{"formula": "monoclinic ZrO2", "sg": "P21/c", "case": "vacancy of Zr next to interstitial H, charge -3", "xc": "r2SCAN", "remark": "such values missed their lab check, which had only other elements", "initial-state ΔBE(Zr 3d) vs. defect-free crystal (single atom at r = 3.0 Å from defect center) [eV]": -0.84, "initial-state ΔBE(Zr 3d) vs. defect-free crystal (single atom at r = 3.1 Å from defect center) [eV]": -0.46, "initial-state ΔBE(Zr 3d) vs. defect-free crystal (single atom at r = 3.4 Å from defect center) [eV]": -0.40, "Zr 3d binding energy shift from the defect-free crystal in the initial-state approximation, for one atom 3.5 Å from the defect centre (lower value of 2 site types at this distance) [eV]": -0.83, "Zr 3d BE shift vs. defect-free bulk in the initial-state approximation (single atom 3.5 Å from the defect centre, higher-valued of 2 environments at this distance) [eV]": -0.61, "initial-state ΔBE(Zr 3d) vs. defect-free crystal (single atom at r = 4.0 Å from defect center) [eV]": -0.63}